Calculated properties

According to rev-vdW-DF2, Si2H6* → 2 SiH3* on Br-precovered Mo(321) (6.3 Br/nm²) (slab cell with a surface area of 1.11 nm²) (remark: this method missed its lab check on clean surfaces' barriers; the barrier may be far too high, as the path may not begin at the reactant's lowest pose; the layer rearranges into a higher form than its reference, and a lower one may exist; only an estimate, as no saddle converged) has an ETS relative to the gas-phase reactant of -0.28 eV. At the RPBE//rev-vdW-DF2 level, Si3H8(ads) → SiH3SiHSiH3(ads) + H(ads) on MoSi2(112) (tetragonal, Si termination, I precoverage 5.6 nm⁻²) (slab cell with a surface area of 1.24 nm²) (remark: the barrier may be far too high, as the path may not begin at the reactant's lowest pose; the surface itself rearranges; the layer rearranges into a higher form than its reference, and a lower one may exist; the search may have missed a lower arrangement of the layer) shows an ETS relative to the gas-phase reactant of 2.67 eV and a coverage-induced shift of the transition-state energy from its clean-surface value, both relative to the gas phase of 1.97 eV. According to optB88-vdW//rev-vdW-DF2, the reaction Ru(CH2CHCH2)2(cod)* → Ru(cyclo[CCH2CH2CHCHCH2CH2CH])(CH2CHCH2)2* + H* on Ru(0001) precovered with 10.1 H per nm² (1.59 nm² cell, cod: 1,5-cyclooctadiene) (remark: the same calculation in rev-vdW-DF2 missed its lab check on clean surfaces' barriers; the search may have missed a lower arrangement of the layer; any barrier to entering the layer is left out) has an ETS relative to the gas-phase reactant of 0.02 eV. At the RPBE//rev-vdW-DF2 level, the elementary step H2O* ⟶ OH* + H* on an Ir(111) surface precovered with hexafluoroacetylacetonate at 1.9 nm⁻² (1.61 nm² cell, hfac: hexafluoroacetylacetonate) (remark: the layer rearranges into a higher form than its reference, and a lower one may exist; any barrier to entering the layer is left out) shows an ETS relative to the gas-phase reactant of 1.14 eV.